Computed values

## GePtU (Imm2)
r²SCAN results
enthalpy of formation: -0.87 eV atom⁻¹

## NiScSi2 (Immm)
r²SCAN results
enthalpy of formation: -0.75 eV atom⁻¹

## Sc5RuCu4 (P4/mmm)
r²SCAN results
enthalpy of formation: -0.36 eV atom⁻¹

## Fr3Cm(PO4)2 (P-3m1)
r²SCAN results
enthalpy of formation: -2.67 eV atom⁻¹

## CeP2RbS6 (P21/c)
r²SCAN+rVV10 results
enthalpy of formation: -1.17 eV atom⁻¹

## LaSbZn (P3m1)
r²SCAN+rVV10 results
enthalpy of formation: -0.91 eV atom⁻¹

## NiIrGa2 (P4/mmm)
r²SCAN results
enthalpy of formation: -0.38 eV atom⁻¹

## B4EuIr4 (P42/n)
r²SCAN results
enthalpy of formation: -0.58 eV atom⁻¹

## Ba2Sc2O5 (Pnma)
r²SCAN results
enthalpy of formation: -3.41 eV atom⁻¹

## K2CoBr6 (R-3m)
r²SCAN+U+rVV10 results
enthalpy of formation: -1.02 eV atom⁻¹

## C14H11N5 (P-1)
r²SCAN+rVV10 results
enthalpy of formation: 0.03 eV atom⁻¹

## BaYB12 (Fm-3m)
r²SCAN results
enthalpy of formation: -0.48 eV atom⁻¹

## FeGa2Rh (P4/mmm)
r²SCAN results
enthalpy of formation: -0.35 eV atom⁻¹

## Br2Ca3Cl6Mn (C2/m)
r²SCAN+U+rVV10 results
enthalpy of formation: -2.32 eV atom⁻¹

## CrMnO6W (P-1)
r²SCAN+U results
enthalpy of formation: -2.14 eV atom⁻¹

## Cd2Ho (P6/mmm)
r²SCAN results
enthalpy of formation: -0.37 eV atom⁻¹

## Mg14NiO16V (P4/mmm)
r²SCAN+U results
enthalpy of formation: -2.88 eV atom⁻¹

## GeNF (Cmc21)
r²SCAN+rVV10 results
enthalpy of formation: -1.21 eV atom⁻¹

## ScAg6Si2 (P4/mmm)
r²SCAN results
enthalpy of formation: -0.11 eV atom⁻¹

## AlCl8CsPb2 (P-1)
r²SCAN+rVV10 results
enthalpy of formation: -1.74 eV atom⁻¹

## Ni2O6Te (P42/mnm)
r²SCAN+U results
enthalpy of formation: -1.04 eV atom⁻¹

## Cu5InPd6 (Cmmm)
r²SCAN results
enthalpy of formation: -0.25 eV atom⁻¹

## FrS4Zr2 (P2/m)
r²SCAN+rVV10 results
enthalpy of formation: -1.83 eV atom⁻¹

## Th2CoNi (P21/m)
r²SCAN results
enthalpy of formation: -0.29 eV atom⁻¹

## In3PuSc2Te6 (C2/m)
r²SCAN+rVV10 results
enthalpy of formation: -0.97 eV atom⁻¹

## Cu3Ni (Pnma)
r²SCAN results
enthalpy of formation: 0.03 eV atom⁻¹

## AsCs4H5O16Se3 (P21)
r²SCAN results
enthalpy of formation: -1.28 eV atom⁻¹

## P3Pd6Sr2 (P-62m)
r²SCAN results
enthalpy of formation: -0.82 eV atom⁻¹

## Mo4O11Sm4 (Pbam)
r²SCAN+U results
enthalpy of formation: -2.76 eV atom⁻¹

## C2Hf4InTl (P-6m2)
r²SCAN results
enthalpy of formation: -0.77 eV atom⁻¹

## O8Se2Tl3 (R-3m)
r²SCAN+rVV10 results
enthalpy of formation: -0.87 eV atom⁻¹

## Ag2LaMg3 (P6/mmm)
r²SCAN results
enthalpy of formation: -0.23 eV atom⁻¹